{"compound": "Ga3Ge4Rh3", "space_group": "No. 166", "method": "r2SCAN meta-GGA", "density [g/cm³]": 8.20, "energy above competing phases [meV/atom]": 96, "cohesive energy [eV/atom]": 4.39, "states at Fermi level [per eV per atom]": 0.24}
{"compound": "CaSiN2", "space_group": "I-42d", "method": "an estimate of Eu²⁺'s light (r2SCAN+U ΔSCF and a learned potential's force constants, scaled to measurement)", "estimated energy of Eu²⁺'s 5d-4f emission [eV]": 2.06}
{"compound": "ClITl2 (110) surface", "space_group": "No. 123", "method": "r2SCAN+rVV10", "semilocal ionisation energy [eV]": 5.71, "semilocal electron affinity [eV]": 3.67}
{"compound": "Al3P2S2Tl", "space_group": "No. 38", "method": "rev-vdW-DF2", "magnetic moment [μB/atom]": 0.0}
{"compound": "GeLaRh", "space_group": "No. 59", "method": "r2SCAN+rVV10", "volume [Å³/atom]": 22}
{"compound": "GaGePr", "space_group": "No. 109", "method": "r2SCAN meta-GGA", "formation energy [eV/atom]": -0.8}
{"compound": "CaOsSi3 (100) surface", "space_group": "No. 107", "method": "r2SCAN meta-GGA", "surface energy [J/m2]": 1.2}
{"compound": "Ca2SbBr", "space_group": "I41/amd", "method": "r2SCAN meta-GGA", "density [g/cm³]": 3.71, "energy above competing phases [meV/atom]": 4}
{"compound": "Pt4H", "space_group": "Pm-3m", "method": "r2SCAN+rVV10", "remark": "the magnetic order is undecided", "magnetic moment [μB/atom]": 0.0}
{"compound": "HfO2: monoclinic HfO2 with 2 C and 2 F added, and 2 O removed, structure f0a300", "method": "PBEsol", "energy from the start [eV]": -0.67}
{"compound": "rhombohedral Ba2BiO6Sb", "method": "DD-r2SCANH with spin-orbit coupling", "computed band gap [eV]": 3.3}
{"compound": "Br2F6Na3Ta (001) surface", "space_group": "No. 2", "method": "r2SCAN+rVV10", "surface energy [J/m2]": 0.2}